Calculated properties

Within LDA, spinel MnIn₂O₄ (remark: not the ground state) is found to have a largest spin moment on one atom of 3.943 μB.
Mn substituting for Co in P2-NaCoO2 [P63/mmc] (1 in 8) was studied in GGA-PBE, where its largest spin moment on one atom equals 2.311 μB.
Within SCAN, a Sb atom occupying a Cd lattice site (SbCd) in CsCdBr₃ [P6₃/mmc] (1 of 6 replaced) is found to have a largest spin moment on one atom of 0.316 μB.
In experiments on CoCl2 (R-3m), the ordered moment is 3.1 μB (rhombohedral, for Co, neutron diffraction). Within HSE, CdCl2-type CoCl₂ [R3̄m] is found to have a largest spin moment on one atom of 2.638 μB.
A sheet of CoBr₂ was studied in GGA-PBEsol, where its largest spin moment on one atom equals 2.373 μB.
A neutral Al vacancy (next to 3 As and 1 P) in In2Al2P3As [R3m] (32-atom cell) was studied in GGA-PBE, where its largest spin moment on one atom equals 0.121 μB.
Within GGA-PBE, a (0001) film of Ag (about 14 Å thick, with Fe for the outermost Ag) (remark: doubtful) is found to have a largest spin moment on one atom of 3.069 μB.
Within r2SCAN+rVV10, a sheet of MgCuClBr₃ [Cm] (2L) is found to have a largest spin moment on one atom of 0.501 μB.